Simulation summary

Crystal  Symmetry  System  Method  Result
SnZrHfS6  P3m1, #156  at 6 GPa  r2SCAN  average DOS within approximately ±0.2 eV of the Fermi level 0.412 states/eV per atom
rutile tungsten dioxide  -  -  vdW-DF  average DOS within approximately ±0.2 eV of the Fermi level 0.324 states/eV per atom
FeAg  R-3m  -0.8% biaxial strain in the (10-10) plane  PBE  average DOS within approximately ±0.2 eV of the Fermi level 0.909 states/eV per atom; ⟨v_F⟩ 3.802 10⁵ m/s; spin polarisation of the electronic states near the Fermi level -67.99 %; largest local spin magnetic moment μ_spin 2.822 μB; strain energy 1.221 meV per atom; direction-averaged in-plane stress σ_ip (positive for tension) -1.565 GPa
MoTiSi  P-62m, #189  -  RPBE  average DOS within approximately ±0.2 eV of the Fermi level 0.972 states/eV per atom
NaCl-type lanthanum monosulfide  -  -  MS2  average DOS within approximately ±0.2 eV of the Fermi level 0.548 states/eV per atom; ⟨v_F⟩ 7.296 10⁵ m/s
Cu2Co3  P3m1, #156  +2% biaxial strain in the (0001) plane, other dimensions held  PBEsol  average DOS within approximately ±0.2 eV of the Fermi level 0.869 states/eV per atom; spin polarisation of the electronic states near the Fermi level -60.90 %; largest local spin magnetic moment μ_spin 1.663 μB
InPtZn  Imma  -1.2% uniaxial strain along [001]  PBEsol  average DOS within approximately ±0.2 eV of the Fermi level 0.329 states/eV per atom; strain energy 0.510 meV per atom; longitudinal stress in uniaxial tension (+) or compression (−) -0.947 GPa
ZrMoCN  P3m1  -3% uniaxial strain along [0001]  PBEsol  average DOS within approximately ±0.2 eV of the Fermi level 0.700 states/eV per atom; ⟨v_F⟩ 3.056 10⁵ m/s; longitudinal stress in uniaxial tension (+) or compression (−) -8.826 GPa
NbMoO4  -  sheet, +1.2% biaxial strain in its plane  PBEsol  average DOS within approximately ±0.2 eV of the Fermi level 0.319 states/eV per atom; strain energy 6.258 meV per atom; average in-plane stress (tensile positive) 3.592 N/m
Co3ScB2  P6/mmm, #191  -  LDA  average DOS within approximately ±0.2 eV of the Fermi level 0.550 states/eV per atom
Au2Y  I4/mmm, #139  -  PBEsol  average DOS within approximately ±0.2 eV of the Fermi level 0.358 states/eV per atom; ⟨v_F⟩ 6.455 10⁵ m/s
Fe2LaPbO6  R32, #155  -  SCAN  average DOS within approximately ±0.2 eV of the Fermi level 0.246 states/eV per atom; spin polarisation of the electronic states near the Fermi level -19.96 %; largest local spin magnetic moment μ_spin 3.465 μB